First-principles data

TlWSe2Cl (space group Pca2_1) was studied in r2SCAN+rVV10, where its formation energy per atom equals -0.83 eV per atom.

EuCo2Si2 (space group I4/mmm) was studied in PBE, where its maximum on-site magnetic moment equals 6.55 Bohr magnetons, its net magnetization equals 0.00 T, its unsigned degree of spin polarisation at EF equals 0.0 % and its energetic preference for ferromagnetism over the lowest-lying alternative ordering equals -2 meV per magnetic atom.

Within r²SCAN, Li2ReO3 (space group C2/m) is found to have a ρ of 7.99 g/cc, a decomposition energy ΔEd (compound minus competing phases) of 20 meV atom⁻¹ and a crystal binding energy relative to isolated atoms of 5.15 eV per atom.

CaMn2Ge2 (space group I4/mmm) was studied in r²SCAN, where its magnetization M equals 0.00 μB/atom.

Rb2PtTe (space group Cmcm) was studied in r²SCAN, where its computed bandgap energy equals 1.57 eV.

Within an optimally tuned hybrid (PBE-based), Ca4SeS3 (space group Cmmm) is found to have an optimally tuned short-range exact-exchange fraction of 36.8 % and a quadratic spread of the Wannier function used to tune the functional of 2.10 Å².

Mn2VF6 (space group P4_2/mnm) was studied in r2SCAN+U, where its maximum on-site magnetic moment equals 4.26 Bohr magnetons, its net magnetization equals 0.00 T and its energetic preference for ferromagnetism over the lowest-lying alternative ordering equals -11.7 meV per magnetic atom.

Within r2SCAN+D4, BPH2F6 (space group P2_1/m) is found to have a magnetization M of 0.00 μB/atom.